DFT results

AcMo₃(BO₃)₄ [#155] by r2SCAN+U => energy above hull 29 meV/atom, density 5.42 g/cm³, formation energy with spin-orbit coupling -2.620 eV/atom
Nb3Cr8Si8 [Pnma] by r2SCAN => mean Bader basin volume (Nb) 13.7 Å³, mean Bader basin volume (Cr) 10.9 Å³, mean Bader basin volume (Si) 15.6 Å³
SrLaI4 [C2/c] by r2SCAN+rVV10 => states at Fermi level with spin-orbit coupling 0.002 per eV per atom
Ta₅Mn₄P₄ [#87] by r2SCAN => energy of formation -0.7 eV per atom
ScPd9Ga2 [P4/mmm] by r2SCAN => permittivity at 633 nm (ε1) 4.2, permittivity at 633 nm (ε2) 26
Tl₂InBr₃ [#167] by r2SCAN+rVV10 => electron mass (in the ab plane) 0.40 m_e, electron mass (along c) 0.27 m_e
CsK₂LiBr₄ [#63] by r2SCAN+rVV10 => field gradient Vzz (Cs) -2.18 ×10²¹ V/m², field gradient's asymmetry (Cs) 0.49, quadrupole coupling size (Cs) 0.181 MHz, highest NQR line (Cs) 0.038 MHz, field gradient Vzz (K) 0.41 ×10²¹ V/m², field gradient's asymmetry (K) 0.48
MgAl₂Te₂Se₂ [#5] by HSE06 => calculated least direct gap 2.79 eV, calculated band gap with spin-orbit coupling 2.64 eV, calculated least direct gap with spin-orbit coupling 2.64 eV